Within r2SCAN+rVV10, O on Te's site beside a vacancy of Te in the same plane in free-standing monolayer 2H-MoTe2 (remark: not checked against measurements) is found to have a complex binding energy (isolated defects minus complex) for neutral defects of 0.08 eV.
Within HSE06, Ta_W–V_Se complex in free-standing monolayer 2H-WSe2 (remark: not checked against measurements) is found to have a complex binding energy (isolated defects minus complex) for neutral defects of 0.11 eV.
Within rev-vdW-DF2, N on S's site beside N on S's site in the same plane in free-standing monolayer 2H-WS2 (remark: not checked against measurements) is found to have a complex binding energy (isolated defects minus complex) for neutral defects of 0.29 eV.
Cr on Mo's site beside O on S's site in free-standing monolayer 2H-MoS2 was studied in rev-vdW-DF2 (remark: its spin or shape changed in this method; not checked against measurements), where its complex binding energy (isolated defects minus complex) for neutral defects equals -0.07 eV.